First-principles data

| Crystal | Theory | Remark | Result |
|---|---|---|---|
| the gas-phase reaction WFCl5 → WFCl4 + Cl | ωB97M(2)//PBE0-D3(BJ) | - | BDE at 298 K 216.5 kJ/mol |
| aqueous deprotonation reaction [Co(OH)(H2O)5]⁺ → [Co(OH)2(H2O)4] + H⁺ | ωB97M-V/SMD//B3LYP-D4 with no outer waters and a literature proton hydration energy | this method missed its lab check; the method's mean absolute error on like measurements is 4.1 log units | acid dissociation exponent at 25 °C 11.4; Δ_rG° at 25 °C 64.9 kJ/mol |